{"formula": "ordered In₀.₅Al₀.₅S", "sg": "C2/m, No. 12", "xc": "HSE06", "remark": "doubtful: it includes the strain energy of another functional's geometry", "E_f [eV atom⁻¹]": -0.90}
{"formula": "Ir2ZnAl", "sg": "Fm-3m", "xc": "r2SCAN+SOC", "E_f [eV atom⁻¹]": -0.64}
{"formula": "AlB3N2P2", "sg": "Cm", "xc": "SevenNet-0+D3(BJ) (machine-learned potential)", "E_f [eV atom⁻¹]": -0.35}
{"formula": "Zr₄Ta₂SiC₄", "sg": "C2/m, No. 12", "xc": "SCAN", "remark": "doubtful: it includes the strain energy of another functional's geometry", "E_f [eV atom⁻¹]": -0.65}
{"formula": "SrZn₂As₂", "sg": "I4/mmm, No. 139", "xc": "MS-PBEl", "remark": "doubtful: it includes the strain energy of another functional's geometry", "E_f [eV atom⁻¹]": -0.60}
{"formula": "CoCu₂Al₂", "sg": "I4mm, No. 107", "xc": "MACE-MPA-0 (machine-learned potential)", "E_f [eV atom⁻¹]": -0.24}
{"formula": "MgPbBr4", "sg": "P2/m", "xc": "rVV10", "E_f [eV atom⁻¹]": -1.45}
{"formula": "Y₂Sc₈AlGaN₁₂", "sg": "Cm, No. 8", "xc": "r2SCAN", "E_f [eV atom⁻¹]": -1.86}
{"formula": "Ca₈ZnCd₃Si₄", "sg": "Pm3̄m, No. 221", "xc": "PBEsol", "E_f [eV atom⁻¹]": -0.38}
{"formula": "Ta₈Cr", "sg": "I4/mmm, No. 139", "xc": "HSE06", "remark": "doubtful: it includes the strain energy of another functional's geometry", "E_f [eV atom⁻¹]": 0.13}
{"formula": "IrCo₅Ni", "sg": "I4mm, No. 107", "xc": "PBEsol", "E_f [eV atom⁻¹]": 0.06}
{"formula": "V9Te5Se3", "sg": "P1", "xc": "r2SCAN", "remark": "doubtful: it includes the strain energy of another functional's geometry", "E_f [eV atom⁻¹]": -0.49}
{"formula": "Sr₄SnSiO₈", "sg": "F222, No. 22", "xc": "r2SCAN+rVV10", "remark": "doubtful: it includes the strain energy of another functional's geometry", "E_f [eV atom⁻¹]": -2.94}
{"formula": "SnGe₂", "sg": "I4₁/amd, No. 141", "xc": "LDA", "E_f [eV atom⁻¹]": 0.06}
{"formula": "Ca₃Ag₂Zn", "sg": "P4/mmm, No. 123", "xc": "LDA", "remark": "doubtful: it includes the strain energy of another functional's geometry", "E_f [eV atom⁻¹]": -0.26}
{"formula": "La₂IrAg", "sg": "R3̄m, No. 166", "xc": "SevenNet-0 (machine-learned potential)", "E_f [eV atom⁻¹]": -0.47}